DFT results

Task: estimate the r²SCAN result for the (100) surface of Ca2PbGe2 (space group P4/mbm).
Answer: specific surface energy 0.7 J/m^2

Task: estimate the r²SCAN result for Sr2Ga2O5 (space group Pbca).
Answer: cutoff MFP giving half of the total lattice thermal conductivity at room temperature by the BTE with the r2SCAN meta-GGA 35.8 nm and Γ_4ph/Γ_total of heat-carrying phonons at room temperature (r2SCAN, BTE) 12.3 %

Q: What does r²SCAN give for the Fe5GeB2(001) surface (space group I4/mcm, tetragonal)?
A: The vacuum work function is 4.8 eV.

Task: estimate the HSE06 result for La2ZnPtO6 (space group P21/c).
Answer: calculated lowest direct bandgap 3.40 eV

Q: What does r²SCAN give for the (001) surface of CuCd2InSe4 (space group I-42m)?
A: The specific surface energy is 0.5 J/m^2.

Q: What does at 0 K, r2SCAN give for Sr3Ga3TaSi2O14 (space group P321)?
A: The largest clamped electro-optic coefficient is 0.51 pm/V, the max. n³r^S/ε (ε parallel to the field) is 0.26 pm/V and the n³r^S in the optimum orientation is 2.92 pm/V.

Task: estimate the Boltzmann equation in r2SCAN+U result for Cu3K2Ge5O14 (space group P-1, triclinic).
Answer: κ_C/(κ_P + κ_C) at room temperature (r2SCAN+U phonon BTE) 21.05 % and mean relative phonon linewidth at room temperature (BTE, r2SCAN+U) 3.33 %

Task: estimate the r2SCAN+U result for FeCuAg2O4 (space group P2/m, monoclinic).
Answer: bulk modulus B 149 GPa

Task: estimate the r2SCAN+rVV10 result for SbAsSe3 (space group P21/c, monoclinic).
Answer: bulk modulus B 20 GPa

Q: What does r2SCAN+U give for Ta2Cu3O8 (space group P-1, triclinic)?
A: The calculated band gap is 1.9 eV.

Q: What does r²SCAN give for PdY3O (space group Cmcm, orthorhombic)?
A: The bulk modulus B is 90 GPa.

Q: What does r²SCAN give for the GaBe2CuSe4(101) surface (space group I-42m, tetragonal)?
A: The specific surface energy is 0.6 J/m^2.

Task: estimate the DD-RSH-CAM with spin-orbit coupling result for raspite (PbWO4) (space group P21/c).
Answer: calculated smallest vertical gap relative to the band gap E_g, both from DD-RSH-CAM 0.04 eV

Q: What does r2SCAN+rVV10 give for TiCu2Ag2S4 (space group I-42m, tetragonal) (spin-restricted)?
A: The ΔH_f is -0.7 eV/atom.

Task: estimate the ensemble Monte Carlo (on r2SCAN's valleys corrected by HSE06) result for GaZn2AgSe4 (space group I-42m, tetragonal).
Answer: electron v_avg from x = 0 to 50 nm under an applied field of 100 kV/cm 3.74 10⁷ cm/s and electron drift velocity at 100 kV/cm 0.70 10⁷ cm/s

Q: What does r2SCAN, from the Fermi surface give for RhSrP (space group P213, cubic)?
A: The average plasma frequency ω_p is 2.43 eV.